Ga2SeS, sheet, +1.5% biaxial strain in its plane
functional: GGA-PBEsol
lowest ω_opt(Γ) (< 0 if imaginary): 60.44 1/cm

SnGeO4, sheet
functional: GGA-PBE
E_vac − E_VBM: 8.36 eV

Zn3PBi in Pmm2, +2.4% biaxial strain in the (001) plane
functional: GGA-PBE
remark: doubtful
energy relative to the unstrained structure: 4.372 meV/atom

TiMoAl4 in P2/c
functional: r²SCAN
calculated density: 4.489 g/cm3
average distance from each atom to its closest neighbor: 2.711 angstrom
length of lattice vector a: 5.342 angstrom
lattice constant b: 5.065 angstrom
lattice constant c: 6.914 angstrom
lattice angle β of the conventional cell: 95.42 deg

ZrSiN2O in Cc
functional: GGA-PBEsol
remark: doubtful
orientationally averaged effective hole mass (harmonic average): 1.905 mₑ

BaFe2ZrO6 in R3
functional: SCAN
net spin moment: 0.00 μB/atom

HfSnO4 in R-3m, at 20 GPa
functional: GGA-PBEsol
volume: 10.0 Å³/atom

Sb3Al3PAs5 in P3m1
functional: PET-OMat-S (machine-learned potential)
enthalpy of formation: -0.05 eV atom⁻¹